With r²SCAN, we obtain for Li2CuSb (space group F-43m) (at 300 K) a cubic anharmonic force as a percentage of the harmonic force at classical thermal displacements of 26, a four-phonon share of heat-carrying phonon scattering in per cent of 26 and a percent of lattice heat conduction due to interband phonon tunneling of 6.

Calculations on sarcopside-type Co$_3$(PO$_4$)$_2$ (600 K) with r²SCAN+U yield a cubic anharmonic force as a percentage of the harmonic force at classical thermal displacements of 19, a four-phonon share of heat-carrying phonon scattering in per cent of 14 and a percent of lattice heat conduction due to interband phonon tunneling of 25.

With r²SCAN+rVV10, we obtain for AgMg$_2$GaSe$_4$ (space group I$\bar{4}$2m, tetragonal) (300 K) a cubic anharmonic force as a percentage of the harmonic force at classical thermal displacements of 22, a four-phonon share of heat-carrying phonon scattering in per cent of 24 and a percent of lattice heat conduction due to interband phonon tunneling of 4.

With r²SCAN+U, we obtain for Al$_4$Cr$_2$O$_9$ (space group P$\bar{3}$c1, trigonal) (600 K) a cubic anharmonic force as a percentage of the harmonic force at classical thermal displacements of 16, a four-phonon share of heat-carrying phonon scattering in per cent of 5 and a percent of lattice heat conduction due to interband phonon tunneling of 10.

With r²SCAN, we obtain for BaCaAg2P2 (space group P-3m1) (at 300 K) a cubic anharmonic force as a percentage of the harmonic force at classical thermal displacements of 22, a four-phonon share of heat-carrying phonon scattering in per cent of 11 and a percent of lattice heat conduction due to interband phonon tunneling of 4.

With r²SCAN, we obtain for Sr3CoON2 (space group #123) (at 300 kelvin) a cubic anharmonic force as a percentage of the harmonic force at classical thermal displacements of 20, a four-phonon share of heat-carrying phonon scattering in per cent of 11 and a percent of lattice heat conduction due to interband phonon tunneling of 4.

With r²SCAN, we obtain for Ga$_7$S$_{10}$ (space group R32, rhombohedral) (300 K) a cubic anharmonic force as a percentage of the harmonic force at classical thermal displacements of 17, a four-phonon share of heat-carrying phonon scattering in per cent of 7 and a percent of lattice heat conduction due to interband phonon tunneling of 3.

With r²SCAN, we obtain for Sr2ScAlO5 (space group Cmc21) (at 300 K) a cubic anharmonic force as a percentage of the harmonic force at classical thermal displacements of 17, a four-phonon share of heat-carrying phonon scattering in per cent of 6 and a percent of lattice heat conduction due to interband phonon tunneling of 7.

Calculations on SrTeO$_3$ (space group P2$_1$/c, monoclinic) (300 K) with r²SCAN yield a cubic anharmonic force as a percentage of the harmonic force at classical thermal displacements of 17, a four-phonon share of heat-carrying phonon scattering in per cent of 12 and a percent of lattice heat conduction due to interband phonon tunneling of 15.

Calculations on Zr$_2$Se$_3$S$_3$ (space group Pm, monoclinic) (600 K) with r²SCAN+rVV10 yield a cubic anharmonic force as a percentage of the harmonic force at classical thermal displacements of 24, a four-phonon share of heat-carrying phonon scattering in per cent of 12 and a percent of lattice heat conduction due to interband phonon tunneling of 4.

Calculations on AlCr4Se8 (space group F-43m) (at 300 K) with r²SCAN yield a cubic anharmonic force as a percentage of the harmonic force at classical thermal displacements of 19, a four-phonon share of heat-carrying phonon scattering in per cent of 6 and a percent of lattice heat conduction due to interband phonon tunneling of 2.

With r²SCAN+U, we obtain for TaVO4 (space group P2/c) (at 300 K) a cubic anharmonic force as a percentage of the harmonic force at classical thermal displacements of 15, a four-phonon share of heat-carrying phonon scattering in per cent of 3 and a percent of lattice heat conduction due to interband phonon tunneling of 3.

Calculations on CrWF$_6$ (space group R$\bar{3}$, rhombohedral) (600 K) with r²SCAN+U yield a cubic anharmonic force as a percentage of the harmonic force at classical thermal displacements of 26, a four-phonon share of heat-carrying phonon scattering in per cent of 18 and a percent of lattice heat conduction due to interband phonon tunneling of 10.

With r²SCAN+rVV10, we obtain for CsDyZnSe3 (space group #63) (at 600 kelvin) a cubic anharmonic force as a percentage of the harmonic force at classical thermal displacements of 29, a four-phonon share of heat-carrying phonon scattering in per cent of 21 and a percent of lattice heat conduction due to interband phonon tunneling of 14.

Calculations on Hf$_2$MoO$_6$ (space group P$\bar{1}$, triclinic) (300 K) with r²SCAN+U yield a cubic anharmonic force as a percentage of the harmonic force at classical thermal displacements of 13, a four-phonon share of heat-carrying phonon scattering in per cent of 2 and a percent of lattice heat conduction due to interband phonon tunneling of 2.

With r²SCAN+U, we obtain for YCrWO$_6$ (space group Pna2$_1$, orthorhombic) (300 K) a cubic anharmonic force as a percentage of the harmonic force at classical thermal displacements of 14, a four-phonon share of heat-carrying phonon scattering in per cent of 2 and a percent of lattice heat conduction due to interband phonon tunneling of 5.

With r²SCAN, we obtain for AlCrSe$_3$ (space group Pnma, orthorhombic) (300 K) a cubic anharmonic force as a percentage of the harmonic force at classical thermal displacements of 16, a four-phonon share of heat-carrying phonon scattering in per cent of 5 and a percent of lattice heat conduction due to interband phonon tunneling of 1.

With r²SCAN, we obtain for zircon-type ScPO4 (space group I41/amd) (at 600 K) a cubic anharmonic force as a percentage of the harmonic force at classical thermal displacements of 18, a four-phonon share of heat-carrying phonon scattering in per cent of 13 and a percent of lattice heat conduction due to interband phonon tunneling of 10.

Calculations on BaHfGe2O7 (space group C2) (at 300 K) with r²SCAN yield a cubic anharmonic force as a percentage of the harmonic force at classical thermal displacements of 15, a four-phonon share of heat-carrying phonon scattering in per cent of 7 and a percent of lattice heat conduction due to interband phonon tunneling of 6.

Calculations on Ti$_2$Pt$_2$GaSb (space group I$\bar{4}$2d, tetragonal) (300 K) with r²SCAN yield a cubic anharmonic force as a percentage of the harmonic force at classical thermal displacements of 15, a four-phonon share of heat-carrying phonon scattering in per cent of 3 and a percent of lattice heat conduction due to interband phonon tunneling of 2.

Calculations on Sc3GaO6 (space group R-3) (at 600 K) with r²SCAN yield a cubic anharmonic force as a percentage of the harmonic force at classical thermal displacements of 19, a four-phonon share of heat-carrying phonon scattering in per cent of 5 and a percent of lattice heat conduction due to interband phonon tunneling of 18.

With r²SCAN, we obtain for orthorhombic InVO$_4$ (300 K) a cubic anharmonic force as a percentage of the harmonic force at classical thermal displacements of 14, a four-phonon share of heat-carrying phonon scattering in per cent of 7 and a percent of lattice heat conduction due to interband phonon tunneling of 2.

Calculations on Ba$_2$MgSbAs (space group Cmc2$_1$, orthorhombic) (600 K) with r²SCAN+rVV10 yield a cubic anharmonic force as a percentage of the harmonic force at classical thermal displacements of 26, a four-phonon share of heat-carrying phonon scattering in per cent of 14 and a percent of lattice heat conduction due to interband phonon tunneling of 16.

With r²SCAN+rVV10, we obtain for Ba$_2$FeSbS$_5$ (space group Pnma, orthorhombic) (300 K) a cubic anharmonic force as a percentage of the harmonic force at classical thermal displacements of 20, a four-phonon share of heat-carrying phonon scattering in per cent of 4 and a percent of lattice heat conduction due to interband phonon tunneling of 9.

Calculations on CuGaTeS (space group I2$_1$2$_1$2$_1$, orthorhombic) (300 K) with r²SCAN yield a cubic anharmonic force as a percentage of the harmonic force at classical thermal displacements of 21, a four-phonon share of heat-carrying phonon scattering in per cent of 13 and a percent of lattice heat conduction due to interband phonon tunneling of 2.

With r²SCAN, we obtain for LiSrPO$_4$ (space group P6$_1$, hexagonal) (300 K) a cubic anharmonic force as a percentage of the harmonic force at classical thermal displacements of 15, a four-phonon share of heat-carrying phonon scattering in per cent of 12 and a percent of lattice heat conduction due to interband phonon tunneling of 25.

With r²SCAN, we obtain for Ba2Gd(BO3)2Cl (space group P21/m) (at 300 K) a cubic anharmonic force as a percentage of the harmonic force at classical thermal displacements of 14, a four-phonon share of heat-carrying phonon scattering in per cent of 15 and a percent of lattice heat conduction due to interband phonon tunneling of 25.

Calculations on Cs4Mg3H10 (space group Cmce) (at 300 K) with r²SCAN yield a cubic anharmonic force as a percentage of the harmonic force at classical thermal displacements of 22, a four-phonon share of heat-carrying phonon scattering in per cent of 14 and a percent of lattice heat conduction due to interband phonon tunneling of 10.

With r²SCAN, we obtain for MoCr2Si6 (space group C222) (at 300 K) a cubic anharmonic force as a percentage of the harmonic force at classical thermal displacements of 11, a four-phonon share of heat-carrying phonon scattering in per cent of 4 and a percent of lattice heat conduction due to interband phonon tunneling of 1.

Calculations on CaHgO$_2$ (space group R$\bar{3}$m, rhombohedral) (600 K) with r²SCAN yield a cubic anharmonic force as a percentage of the harmonic force at classical thermal displacements of 27, a four-phonon share of heat-carrying phonon scattering in per cent of 13 and a percent of lattice heat conduction due to interband phonon tunneling of 3.

Calculations on BaCaAs$_2$ (space group P$\bar{6}$m2, hexagonal) (300 K) with r²SCAN+rVV10 yield a cubic anharmonic force as a percentage of the harmonic force at classical thermal displacements of 21, a four-phonon share of heat-carrying phonon scattering in per cent of 7 and a percent of lattice heat conduction due to interband phonon tunneling of 1.

Calculations on LaAuOSe (space group Cmme, orthorhombic) (300 K) with r²SCAN yield a cubic anharmonic force as a percentage of the harmonic force at classical thermal displacements of 19, a four-phonon share of heat-carrying phonon scattering in per cent of 19 and a percent of lattice heat conduction due to interband phonon tunneling of 4.